First-principles data

Task: estimate the HSE06 result for Ra$_2$AcPaO$_6$ [Fm$\bar{3}$m].
Answer: calculated E$_g$^dir 4.29 eV

Task: estimate the r2SCAN result for AcRu$_2$Ge$_2$ [I4/mmm].
Answer: calculated energy band gap 0.00 eV

Q: What does r2SCAN+U give for CaMn(SeO3)2 [Pc]?
A: The calculated density is 4.24 g/cm^3.

Task: estimate the r2SCAN+rVV10 result for Pb$_2$O(OH)I [C2/m].
Answer: ΔE$_f$ -1.03 eV per atom

Task: estimate the r2SCAN result for KLaSe$_2$ [P4/mmm] (spin polarization neglected).
Answer: ΔE$_f$ -1.88 eV per atom

Task: estimate the r2SCAN result for Ta$_2$Te$_3$ [C2/m].
Answer: net spin moment 0.00 Bohr magnetons per atom

Q: What does the free ion's multiplets give for NaYbO$_2$ [R$\bar{3}$m]?
A: The theoretical free-ion effective moment per f ion at room temperature is 4.5 Bohr magnetons.

Task: estimate the r2SCAN result for MnNi$_3$PtCu [C2].
Answer: average volume per atom 12.1 Å^3/atom

Q: What does r2SCAN give for a (211)-oriented YHg surface [Pm$\bar{3}$m]?
A: The vacuum work function is 3.44 eV.

Q: What does r2SCAN+U give for La$_3$Ni$_2$TaO$_9$ [P$\bar{3}$m1]?
A: The maximum on-site magnetic moment is 1.64 Bohr magnetons, the magnetization is 0.00 T and the magnetic energy difference ΔE = E$_{other}$ − E$_{FM}$ (lowest-energy other order) is -103 meV per magnetic atom.

Q: What does r2SCAN give for TiNi6Al [Fm-3m]?
A: The ΔE$_f$ is -0.43 eV per atom.

Q: What does r2SCAN give for PdBi [P6$_3$/mmc]?
A: The calculated density is 11.57 g/cm^3, the energy of cohesion is 3.49 eV per atom and the DOS(E$_F$) is 0.42 per eV per atom.
Experimentally, PdBi (P63/mmc) has a density of 11.88 g/cm³ (sobolevskite, X-ray density).